Relaxed structures from a DFT study of S on N's site next to interstitial F in GaN (P63mc)

They can include metastable forms, forms that only their symmetry keeps from distorting, and reference structures, such as a clean host or a free molecule. Many lattices were held, and may come from another functional. Learned potentials proposed many of the starting structures, and made any amorphous part.

A supercell with the defect (1 F, 36 Ga, 35 N and 1 S atoms), relaxed in r2SCAN:
73
Lattice="-7.9599 2.7574 5.1846 7.9599 -2.7574 5.1846 4.7759 8.2721 5.1846" pbc="T T T"
N 0.017 1.836 1.958
Ga -1.584 0.932 2.573
Ga 1.591 0.9 2.604
N 6.406 -1.807 4.517
N -1.609 0.946 4.537
N -0.004 3.644 4.518
N -3.185 3.668 4.544
N 3.163 3.699 4.518
N 4.789 0.932 4.557
N 1.647 0.978 4.556
Ga 4.769 4.575 5.103
Ga 3.157 7.379 5.101
Ga 4.854 -0.904 5.195
Ga 0.012 1.823 5.184
Ga 6.386 1.84 5.184
Ga -3.196 1.857 5.191
Ga 3.225 1.903 5.192
Ga -1.574 4.545 5.179
Ga 1.563 4.589 5.164
N 4.824 4.526 7.019
N 3.147 7.437 7.016
N 4.783 -0.902 7.143
N -3.188 1.841 7.139
N 0.001 1.82 7.127
N 3.19 1.847 7.137
N 6.377 1.826 7.133
N -1.609 4.58 7.128
N 1.516 4.557 7.075
N -0.007 7.36 7.13
N 6.38 7.358 7.092
N -4.779 4.568 7.168
N 7.94 4.61 7.174
Ga 4.729 6.409 7.483
Ga -1.591 0.94 7.775
Ga 4.775 0.933 7.779
Ga 7.962 0.912 7.764
Ga 1.604 0.961 7.81
Ga -3.184 3.673 7.795
Ga -0.018 3.662 7.763
Ga 3.171 3.705 7.774
Ga 6.363 3.662 7.768
Ga 9.523 3.666 7.781
Ga -4.801 6.417 7.772
Ga -1.567 6.413 7.773
Ga 1.6 6.418 7.766
Ga 7.953 6.447 7.784
Ga 0.043 9.173 7.817
F 3.194 5.531 8.544
N 1.58 0.912 9.739
N 6.387 3.625 9.727
N 0.006 3.675 9.72
N 9.529 3.672 9.713
N -1.605 6.417 9.702
N 8.055 6.446 9.739
N -3.191 9.192 9.697
N 3.151 3.538 9.785
N 1.448 6.48 9.782
S 4.921 6.507 9.795
N 0 9.194 9.751
Ga -1.597 10.114 10.326
Ga 0.02 1.848 10.377
Ga 3.169 1.757 10.413
Ga 4.758 4.336 10.446
Ga 1.595 4.601 10.357
Ga 7.958 4.598 10.372
Ga -0.092 7.374 10.414
Ga 2.956 7.453 10.443
Ga 6.693 7.53 10.529
N 1.587 4.596 12.313
N 4.775 4.564 12.357
N 3.158 7.362 12.358
N 6.426 7.382 12.416
Ga 4.788 6.436 12.925

A supercell with the defect (1 F, 36 Ga, 35 N and 1 S atoms), relaxed in HSE06:
73
Lattice="-7.9599 2.7574 5.1846 7.9599 -2.7574 5.1846 4.7759 8.2721 5.1846" pbc="T T T"
N 0.016 1.836 1.958
Ga -1.585 0.931 2.572
Ga 1.591 0.9 2.602
N 6.404 -1.808 4.518
N -1.61 0.946 4.538
N -0.004 3.644 4.52
N -3.186 3.668 4.545
N 3.164 3.698 4.519
N 4.789 0.931 4.557
N 1.646 0.976 4.557
Ga 4.769 4.574 5.102
Ga 3.157 7.379 5.101
Ga 4.853 -0.904 5.193
Ga 0.011 1.824 5.184
Ga 6.385 1.84 5.183
Ga -3.197 1.858 5.19
Ga 3.224 1.902 5.192
Ga -1.574 4.545 5.178
Ga 1.564 4.589 5.164
N 4.825 4.528 7.018
N 3.149 7.436 7.016
N 4.783 -0.903 7.143
N -3.188 1.841 7.139
N 0.001 1.82 7.129
N 3.19 1.847 7.138
N 6.377 1.826 7.133
N -1.608 4.58 7.128
N 1.518 4.557 7.075
N -0.007 7.36 7.131
N 6.379 7.358 7.092
N -4.779 4.568 7.168
N 7.94 4.609 7.173
Ga 4.73 6.409 7.477
Ga -1.591 0.941 7.775
Ga 4.775 0.931 7.778
Ga 7.962 0.911 7.765
Ga 1.605 0.96 7.81
Ga -3.184 3.674 7.793
Ga -0.016 3.662 7.762
Ga 3.172 3.705 7.773
Ga 6.362 3.662 7.766
Ga 9.522 3.666 7.781
Ga -4.801 6.416 7.773
Ga -1.568 6.413 7.774
Ga 1.601 6.417 7.765
Ga 7.953 6.446 7.783
Ga 0.043 9.173 7.816
F 3.198 5.532 8.548
N 1.58 0.912 9.739
N 6.386 3.626 9.728
N 0.006 3.675 9.721
N 9.529 3.673 9.714
N -1.605 6.417 9.703
N 8.053 6.447 9.74
N -3.191 9.193 9.698
N 3.153 3.541 9.787
N 1.451 6.48 9.784
S 4.919 6.506 9.794
N 0 9.194 9.75
Ga -1.595 10.114 10.325
Ga 0.019 1.847 10.376
Ga 3.168 1.76 10.41
Ga 4.758 4.334 10.448
Ga 1.595 4.601 10.359
Ga 7.957 4.598 10.372
Ga -0.089 7.372 10.411
Ga 2.953 7.455 10.444
Ga 6.692 7.53 10.528
N 1.587 4.596 12.316
N 4.775 4.563 12.357
N 3.157 7.363 12.359
N 6.426 7.382 12.413
Ga 4.787 6.437 12.925

A supercell with the defect (1 F, 36 Ga, 35 N and 1 S atoms), relaxed in PBEsol:
73
Lattice="-7.9599 2.7574 5.1846 7.9599 -2.7574 5.1846 4.7759 8.2721 5.1846" pbc="T T T"
N 0.017 1.835 1.958
Ga -1.583 0.93 2.574
Ga 1.591 0.9 2.603
N 6.406 -1.808 4.517
N -1.609 0.946 4.536
N -0.003 3.644 4.519
N -3.186 3.668 4.544
N 3.162 3.699 4.519
N 4.79 0.931 4.556
N 1.646 0.978 4.555
Ga 4.768 4.575 5.102
Ga 3.157 7.379 5.101
Ga 4.854 -0.905 5.195
Ga 0.011 1.823 5.185
Ga 6.385 1.84 5.184
Ga -3.196 1.856 5.191
Ga 3.224 1.902 5.191
Ga -1.575 4.544 5.179
Ga 1.563 4.589 5.165
N 4.822 4.527 7.019
N 3.147 7.434 7.016
N 4.784 -0.904 7.142
N -3.187 1.841 7.138
N 0.002 1.82 7.128
N 3.191 1.844 7.135
N 6.376 1.826 7.133
N -1.608 4.58 7.128
N 1.521 4.559 7.078
N -0.01 7.361 7.128
N 6.383 7.36 7.089
N -4.778 4.568 7.169
N 7.939 4.61 7.175
Ga 4.734 6.411 7.479
Ga -1.59 0.941 7.775
Ga 4.776 0.931 7.778
Ga 7.962 0.911 7.765
Ga 1.605 0.961 7.811
Ga -3.183 3.673 7.794
Ga -0.016 3.663 7.763
Ga 3.173 3.701 7.773
Ga 6.361 3.663 7.768
Ga 9.522 3.666 7.781
Ga -4.802 6.417 7.773
Ga -1.569 6.414 7.774
Ga 1.597 6.42 7.765
Ga 7.953 6.447 7.784
Ga 0.043 9.173 7.817
F 3.2 5.534 8.564
N 1.58 0.914 9.739
N 6.387 3.625 9.727
N 0.005 3.675 9.72
N 9.528 3.672 9.713
N -1.606 6.417 9.702
N 8.056 6.446 9.738
N -3.191 9.193 9.695
N 0.001 9.194 9.75
N 3.151 3.537 9.783
N 1.446 6.48 9.781
S 4.924 6.508 9.793
Ga -1.596 10.114 10.324
Ga 0.019 1.848 10.378
Ga 3.169 1.757 10.414
Ga 4.757 4.335 10.445
Ga 1.595 4.601 10.357
Ga 7.956 4.599 10.371
Ga -0.093 7.373 10.415
Ga 2.955 7.452 10.442
Ga 6.695 7.531 10.53
N 1.587 4.596 12.313
N 4.774 4.563 12.357
N 3.157 7.362 12.358
N 6.426 7.382 12.416
Ga 4.787 6.437 12.921

A supercell with the defect (1 F, 36 Ga, 35 N and 1 S atoms), relaxed in RPBE:
73
Lattice="-7.9599 2.7574 5.1846 7.9599 -2.7574 5.1846 4.7759 8.2721 5.1846" pbc="T T T"
N 0.018 1.835 1.959
Ga -1.582 0.929 2.575
Ga 1.591 0.899 2.605
N 6.41 -1.809 4.515
N -1.606 0.943 4.535
N -0.004 3.642 4.518
N -3.184 3.665 4.543
N 3.159 3.703 4.516
N 4.79 0.931 4.558
N 1.648 0.981 4.555
Ga 4.765 4.578 5.1
Ga 3.156 7.377 5.099
Ga 4.861 -0.905 5.196
Ga 0.012 1.821 5.184
Ga 6.386 1.841 5.184
Ga -3.194 1.853 5.192
Ga 3.227 1.906 5.189
Ga -1.575 4.544 5.179
Ga 1.561 4.591 5.165
N 4.82 4.526 7.019
N 3.144 7.433 7.016
N 4.785 -0.905 7.143
N -3.186 1.84 7.138
N 0.002 1.82 7.127
N 3.191 1.842 7.134
N 6.377 1.826 7.133
N -1.608 4.581 7.127
N 1.521 4.56 7.079
N -0.014 7.363 7.126
N 6.384 7.361 7.089
N -4.778 4.567 7.172
N 7.937 4.611 7.178
Ga 4.737 6.413 7.479
Ga -1.59 0.939 7.772
Ga 4.777 0.93 7.778
Ga 7.962 0.912 7.764
Ga 1.604 0.963 7.812
Ga -3.182 3.672 7.796
Ga -0.017 3.662 7.763
Ga 3.171 3.695 7.772
Ga 6.359 3.663 7.769
Ga 9.521 3.666 7.779
Ga -4.803 6.417 7.769
Ga -1.571 6.414 7.771
Ga 1.589 6.423 7.763
Ga 7.953 6.449 7.786
Ga 0.045 9.172 7.82
F 3.204 5.538 8.586
N 1.579 0.913 9.74
N 6.385 3.626 9.726
N 0.005 3.675 9.719
N 9.525 3.672 9.713
N -1.61 6.417 9.7
N 8.061 6.446 9.737
N -3.193 9.193 9.693
N 3.148 3.528 9.784
N 1.435 6.483 9.781
S 4.94 6.516 9.797
N 0.001 9.194 9.752
Ga -1.598 10.114 10.321
Ga 3.171 1.749 10.417
Ga 0.021 1.849 10.379
Ga 4.752 4.339 10.44
Ga 1.595 4.602 10.353
Ga 7.953 4.601 10.369
Ga -0.101 7.376 10.419
Ga 2.957 7.445 10.436
Ga 6.709 7.539 10.538
N 1.586 4.596 12.31
N 4.772 4.566 12.354
N 3.158 7.36 12.356
N 6.427 7.382 12.422
Ga 4.787 6.437 12.917
